{"compound": "amorphous SiO2 dried to 1.4 free OH per nm², with strained Si atoms exposed", "system": "reaction Ru(tmm)(CO)3 → Ru(tmm)(CO)2* + CO (Ru(tmm)(CO)3 = tricarbonyl(trimethylenemethane)ruthenium) at a full inhibitor layer of aniline (bound by aniline → C6H6N* + H*; 1.4 per nm²), 10 Pa gas pressure, 1.45 nm² cell", "method": "transition-state theory on ωB97M-V//r2SCAN+rVV10", "remark": "not checked against measurements; an unconfirmed saddle; one patch of a glass that a learned potential made; the slab has a lower form; with estimated vibrations", "log10(k/s⁻¹) from the adsorbed state at 250 °C": -3.7}